Simulation summary

compound, symmetry, case, functional, remark, result
triclinic Cu1 F6 Si1, P-1, -, TM, -, magnetic moment per atom 0.12 μ_B/atom
rhombohedral Cu3 Mg1 Ni2(0001), R-3m, 12.5-Å-thick slab, HSEsol, doubtful, average DOS within approximately ±0.2 eV of the Fermi level 0.473 states/eV per atom
tetragonal Nb5 Te4(101), I4/m, 3.4-Å-thick slab, HSE06 hybrid DFT, -, electron work function 4.43 eV
orthorhombic Ba1 Ni1 O4 Pd1, Imma, "strontium dopant on a barium site, 1/4 substitution", PBEsol+SOC, -, calculated gap between the highest occupied and lowest unoccupied levels 0.000 eV
cubic Au1 In1 Sc1 Zn1, F-43m, "mercury dopant on a zinc site, 1/8 substitution", DFT (PBEsol), -, average DOS within approximately ±0.4 eV of the Fermi level 0.351 states/eV per atom
TiMo, Pmmn, "(010) surface, 4.7 Å film", r2SCAN meta-GGA, -, average DOS within approximately ±0.2 eV of the Fermi level 1.031 states/eV per atom
CaCr2O6, C2/m, "Y substituting for Ca, 1 in 4", PBEsol+DMFT, -, max. long-lived d moment (PM state) 1.666 μB; largest instantaneous d-shell magnetic moment 2.186 μB
tetragonal Hf1 Mn4 P2, P4_2/mnm, -, DFT (PBEsol), -, lowest q = 0 optical phonon frequency ν_opt (minus sign if imaginary) 89.97 cm-1
hexagonal Pb3 Se1 Zr5, P6_3/mcm, "neutral zirconium on the lead site, 36-site supercell", r2SCAN+SOC, -, average DOS within approximately ±0.4 eV of the Fermi level 0.536 states/eV per atom
rhombohedral S2 Se1 Y4(10-11), R-3m, 10.0-Å-thick slab, r2SCAN+D3(BJ), -, average DOS within approximately ±0.2 eV of the Fermi level 0.635 states/eV per atom
monoclinic Ag2 Cd1 Ge1 Se3 Te1, Cm, -, GAM, doubtful: the gap is so narrow that the bands may be crossed or inverted, calculated minimum direct energy gap 0.052 eV
MgZrPt2, Cmcm, -, r2SCAN meta-GGA, -, cell parameter a 4.362 Å; b-axis length 7.552 Å; c-axis length 8.666 Å; density 11.77 g/cm^3; mean nearest-neighbour distance 2.696 Å; average distance between Pt and its 11 nearest neighbours 2.832 Å